* Co$_{2}$PtNi$_{3}$ in R-3m: DFT (PBEsol) lowest optical phonon at the zone centre (negative if imaginary) 95.11 cm⁻¹